Crystal  Symmetry  Case  Method  Remark  Result
La1 Nb1 S4  I41/a, no. 88  in the LaVS4 lattice  PBEsol  -  single-crystal elastic constant C11 104.2 GPa; single-crystal elastic constant C12 69.96 GPa; single-crystal elastic constant C13 58.33 GPa; single-crystal elastic constant C33 84.95 GPa; single-crystal elastic constant C44 4.21 GPa
Lu1 N2  Fm-3m, no. 225  in the NpN2 lattice  PET-OMat-S (machine-learned potential)  -  single-crystal elastic constant C11 83.87 GPa; single-crystal elastic constant C12 211.8 GPa; single-crystal elastic constant C44 61.16 GPa
Al4 Cu1 Pt2  I4/mmm, no. 139  in the Co2CuAl4 lattice  r2SCAN  doubtful  single-crystal elastic constant C11 326.9 GPa; single-crystal elastic constant C12 163.1 GPa
Hg1 S2 Sn1  P3m1, no. 156  -  r2SCAN  doubtful: the cell is unstable against strain in DFT  single-crystal elastic constant C11 83.36 GPa; single-crystal elastic constant C12 23.45 GPa; single-crystal elastic constant C13 3.19 GPa; single-crystal elastic constant C33 15.45 GPa; single-crystal elastic constant C44 -5.70 GPa
Ag1 Lu1 S2  R-3m, no. 166  -  PET-OMat-S (machine-learned potential)  -  single-crystal elastic constant C11 127.5 GPa; single-crystal elastic constant C12 53.23 GPa; single-crystal elastic constant C13 47.47 GPa; single-crystal elastic constant C33 81.90 GPa; single-crystal elastic constant C44 -1.62 GPa
AuZn2Sn  P4/mmm  -  PET-MAD-S 1.6 (machine-learned potential)  -  single-crystal elastic constant C11 70.91 GPa; single-crystal elastic constant C12 61.42 GPa; single-crystal elastic constant C13 62.02 GPa; single-crystal elastic constant C33 74.03 GPa; single-crystal elastic constant C44 -8.07 GPa
B1 Pt6 Zr2  Fm-3m, no. 225  -  r2SCAN  doubtful: the cell is unstable against strain in DFT  single-crystal elastic constant C11 262.4 GPa; single-crystal elastic constant C12 207.7 GPa; single-crystal elastic constant C44 -299.5 GPa
Cu  Im-3m, no. 229  -  HSE03  -  single-crystal elastic constant C11 120.5 GPa; single-crystal elastic constant C12 126.5 GPa; single-crystal elastic constant C44 92.55 GPa
Ca2ZnSeO6  R3  on the lattice of Ca2ZnWO6  MACE-MPA-0 (machine-learned potential)  -  single-crystal elastic constant C11 65.03 GPa; single-crystal elastic constant C12 -19.83 GPa; single-crystal elastic constant C13 -143.8 GPa; single-crystal elastic constant C33 -202.7 GPa; single-crystal elastic constant C44 15.93 GPa
In1 Sb1 Sn1  I4mm, no. 107  in the InSnBi lattice  PET-OMat-S (machine-learned potential)  -  single-crystal elastic constant C11 11.97 GPa; single-crystal elastic constant C12 21.75 GPa; single-crystal elastic constant C13 30.63 GPa; single-crystal elastic constant C33 18.54 GPa; single-crystal elastic constant C44 12.01 GPa
Cd1 Zn1  Pm-3m, no. 221  -  PBEsol+D3(BJ)  doubtful: the cell is unstable against strain in DFT  single-crystal elastic constant C11 51.38 GPa; single-crystal elastic constant C12 95.36 GPa; single-crystal elastic constant C44 1.87 GPa
Bi5 In1 Mg2  I4/mmm, no. 139  -  PBEsol  doubtful  single-crystal elastic constant C11 60.81 GPa; single-crystal elastic constant C12 46.85 GPa
Mg2 Pb1 S4 Zn1  P3m1, no. 156  -  MACE-MPA-0 (machine-learned potential)  -  single-crystal elastic constant C11 68.07 GPa; single-crystal elastic constant C12 36.23 GPa; single-crystal elastic constant C13 29.30 GPa; single-crystal elastic constant C33 86.76 GPa; single-crystal elastic constant C44 -23.61 GPa
Ag1 Ba1 O4 Sb1  P-42c, no. 112  -  SevenNet-0+D3(BJ) (machine-learned potential)  -  single-crystal elastic constant C11 40.13 GPa; single-crystal elastic constant C12 29.61 GPa; single-crystal elastic constant C13 33.70 GPa; single-crystal elastic constant C33 43.74 GPa; single-crystal elastic constant C44 -10.05 GPa
Pd4SnSb  P4mm  -  r2SCAN  doubtful: the cell is unstable against strain in DFT  single-crystal elastic constant C11 150.9 GPa; single-crystal elastic constant C12 127.6 GPa; single-crystal elastic constant C13 114.5 GPa; single-crystal elastic constant C33 218.9 GPa; single-crystal elastic constant C44 -74.85 GPa
As2 Fe1 Na1 O6  R3, no. 146  -  PET-OMat-S (machine-learned potential)  not the ground state  single-crystal elastic constant C11 135.6 GPa; single-crystal elastic constant C12 108.3 GPa; single-crystal elastic constant C13 11.20 GPa; single-crystal elastic constant C33 60.31 GPa; single-crystal elastic constant C44 20.63 GPa
SrTiF6  R-3m  on the lattice of SrCrF6  MACE-MPA-0 (machine-learned potential)  -  single-crystal elastic constant C11 63.29 GPa; single-crystal elastic constant C12 73.49 GPa; single-crystal elastic constant C13 34.96 GPa; single-crystal elastic constant C33 94.40 GPa; single-crystal elastic constant C44 13.92 GPa
Ge3 Nb2 V2  R-3m, no. 166  -  MACE-MPA-0 (machine-learned potential)  -  single-crystal elastic constant C11 72.21 GPa; single-crystal elastic constant C12 186.0 GPa; single-crystal elastic constant C13 86.98 GPa; single-crystal elastic constant C33 137.2 GPa; single-crystal elastic constant C44 8.97 GPa
Au1 F6 V1  R-3, no. 148  in the AgVF6 lattice  PBEsol  -  single-crystal elastic constant C11 14.68 GPa; single-crystal elastic constant C12 13.73 GPa; single-crystal elastic constant C13 13.48 GPa; single-crystal elastic constant C33 26.73 GPa; single-crystal elastic constant C44 -3.73 GPa
rocksalt CrC  -  -  PBEsol  -  single-crystal elastic constant C11 575.8 GPa; single-crystal elastic constant C12 112.4 GPa; single-crystal elastic constant C44 98.52 GPa; ν (Hill average) 0.277; polycrystalline longitudinal elastic wave velocity v_l 8.377 km s⁻¹; v_t (polycrystal) 4.653 km s⁻¹
Br6 Ti1 Tl1  R-3, no. 148  -  SevenNet-l3i5 (machine-learned potential)  -  single-crystal elastic constant C11 3.17 GPa; single-crystal elastic constant C12 1.65 GPa; single-crystal elastic constant C13 2.11 GPa; single-crystal elastic constant C33 6.26 GPa; single-crystal elastic constant C44 0.56 GPa
K2CdSiSe4  I-42m  -  r2SCAN  doubtful: the cell is unstable against strain in DFT  single-crystal elastic constant C11 33.45 GPa; single-crystal elastic constant C12 29.35 GPa; single-crystal elastic constant C13 20.66 GPa; single-crystal elastic constant C33 64.08 GPa; single-crystal elastic constant C44 -20.87 GPa
K1 Li1 O4 W1  I-4, no. 82  -  PET-OMAD-S (machine-learned potential)  -  single-crystal elastic constant C11 32.85 GPa; single-crystal elastic constant C12 25.82 GPa; single-crystal elastic constant C13 24.03 GPa; single-crystal elastic constant C33 27.28 GPa; single-crystal elastic constant C44 -0.72 GPa
Sr2Zr2N5  P4/mmm  -  MACE-MPA-0 (machine-learned potential)  -  single-crystal elastic constant C11 118.8 GPa; single-crystal elastic constant C12 132.3 GPa; single-crystal elastic constant C13 82.81 GPa; single-crystal elastic constant C33 111.7 GPa; single-crystal elastic constant C44 27.84 GPa
Mg1 Mn1 Nb6  Pm-3, no. 200  -  HSE06  -  single-crystal elastic constant C11 320.3 GPa; single-crystal elastic constant C12 106.0 GPa; single-crystal elastic constant C44 -32.50 GPa
Br1 Lu3 O4  P4/mmm, no. 123  -  HSE06  doubtful: the cell is unstable against strain in DFT  single-crystal elastic constant C11 200.9 GPa; single-crystal elastic constant C12 73.69 GPa; single-crystal elastic constant C13 15.92 GPa; single-crystal elastic constant C33 85.68 GPa; single-crystal elastic constant C44 -13.54 GPa
Ag1 Nb2 Pd3  P4mm, no. 99  -  PBEsol  doubtful: the cell is unstable against strain in DFT  single-crystal elastic constant C11 197.4 GPa; single-crystal elastic constant C12 246.2 GPa; single-crystal elastic constant C13 152.2 GPa; single-crystal elastic constant C33 324.7 GPa; single-crystal elastic constant C44 83.41 GPa
Fe5PtCoNi3  P4mm  -  PET-OMat-S (machine-learned potential)  -  single-crystal elastic constant C11 136.3 GPa; single-crystal elastic constant C12 -154.2 GPa; single-crystal elastic constant C13 -13.17 GPa; single-crystal elastic constant C33 111.1 GPa; single-crystal elastic constant C44 127.9 GPa
ZnZrN2  I41/amd  -  PET-MAD-S 1.6 (machine-learned potential)  -  single-crystal elastic constant C11 263.5 GPa; single-crystal elastic constant C12 314.1 GPa; single-crystal elastic constant C13 131.8 GPa; single-crystal elastic constant C33 139.9 GPa; single-crystal elastic constant C44 107.6 GPa
Ir1 Ni7  P4/mmm, no. 123  -  SevenNet-0 (machine-learned potential)  doubtful: the cell is unstable against strain in DFT  single-crystal elastic constant C11 389.2 GPa; single-crystal elastic constant C12 76.05 GPa; single-crystal elastic constant C13 204.2 GPa; single-crystal elastic constant C33 284.9 GPa; single-crystal elastic constant C44 112.5 GPa
Ti8Fe3Ag  P4/mmm  -  EAM (force field)  -  single-crystal elastic constant C11 150.3 GPa; single-crystal elastic constant C12 95.39 GPa; single-crystal elastic constant C13 115.6 GPa; single-crystal elastic constant C33 105.5 GPa; single-crystal elastic constant C44 77.33 GPa
Al5 As2 N1 Sb2  R3m, no. 160  -  MACE-MPA-0 (machine-learned potential)  -  single-crystal elastic constant C11 -77.92 GPa; single-crystal elastic constant C12 214.8 GPa; single-crystal elastic constant C13 52.40 GPa; single-crystal elastic constant C33 131.6 GPa; single-crystal elastic constant C44 10.71 GPa